Computed values

Crystal & Symmetry & System & Theory & Remark & Result \\
\hline
Br$_3$F & #36 & at 2 GPa & HSE06+D3 & - & maximum distance from Br to its first-shell neighbors 2.750 Å; ΔV/V -18.62 % \\
InBr (indium monobromide) & #63 & -1.5% biaxial strain in the (010) plane & DFT-PBEsol & - & maximum distance from Br to its first-shell neighbors 3.173 Å; strain component in the direction normal to (010) 1.312 % \\
UO$_2$Br & #63 & +0.8% uniaxial strain along [100] & rVV10 & - & maximum distance from Br to its first-shell neighbors 3.061 Å; average strain perpendicular to the loading direction -0.123 % \\
Tl$_2$PbBr$_4$ & #12 & -2.4% uniaxial strain along [100] & DFT-HSE06 & - & maximum distance from Br to its first-shell neighbors 3.708 Å; average strain perpendicular to the loading direction 0.746 % \\
C4H5BrClN3 & P-1 & +1.5% biaxial strain in the (001) plane & HSE06+D3 & - & maximum distance from Br to its first-shell neighbors 1.869 Å; strain component in the direction normal to (001) -1.117 % \\
AuSe$_2$Br$_6$ & #2 & at 3 GPa & r²SCAN+D3(BJ) & doubtful & maximum distance from Br to its first-shell neighbors 2.567 Å \\
PbH3Br & Cmc21 & at 7.5 GPa & HSE06+D3 & - & maximum distance from Br to its first-shell neighbors 2.957 Å; ΔV/V -28.05 % \\
C$_{11}$H$_8$BrN$_3$O & #2 & - & HSE06+D3 & - & maximum distance from Br to its first-shell neighbors 1.887 Å \\
Br & C2/m & at 6 GPa & r²SCAN+D3(BJ) & - & maximum distance from Br to its first-shell neighbors 2.340 Å; ΔV/V -24.27 % \\
NaGaCl3Br & Cm & -1.2% uniaxial strain along [010] & DFT-r2SCAN & - & maximum distance from Br to its first-shell neighbors 2.329 Å \\
monoclinic C7H4BrNS & P2_1 & at p = 3 GPa & HSE06+D3 & - & maximum distance from Br to its first-shell neighbors 1.882 Å; ΔV/V -17.09 % \\
C$_{26}$H$_8$Br$_2$F$_{14}$N$_2$O$_4$ & #2 & at 1 GPa & HSE06+D3 & - & maximum distance from Br to its first-shell neighbors 1.880 Å; ΔV/V -6.588 % \\